{"compound": "gaseous ReOF4", "system": "name: tetrafluorooxorhenium", "method": "binary-encounter-Bethe (BEB) theory on G0W0 levels//ωB97X-D3(BJ)", "remark": "not checked against measurements", "total electron-impact ionization cross section at 12 eV [Å²]": 0.0330, "total electron-impact ionization cross section at 15 eV [Å²]": 0.129, "total electron-impact ionization cross section at 20 eV [Å²]": 1.49, "total electron-impact ionization cross section at 30 eV [Å²]": 4.63, "total electron-impact ionization cross section at 50 eV [Å²]": 8.00, "total electron-impact ionization cross section at 70 eV [Å²]": 9.45}
{"compound": "gaseous TeCl4", "system": "name: tellurium tetrachloride", "method": "binary-encounter-Bethe (BEB) theory on G0W0 levels//ωB97X-D3(BJ)", "remark": "not checked against measurements", "total electron-impact ionization cross section at 12 eV [Å²]": 0.436, "total electron-impact ionization cross section at 15 eV [Å²]": 2.86, "total electron-impact ionization cross section at 20 eV [Å²]": 7.51, "total electron-impact ionization cross section at 30 eV [Å²]": 13.5, "total electron-impact ionization cross section at 50 eV [Å²]": 17.9, "total electron-impact ionization cross section at 70 eV [Å²]": 18.4}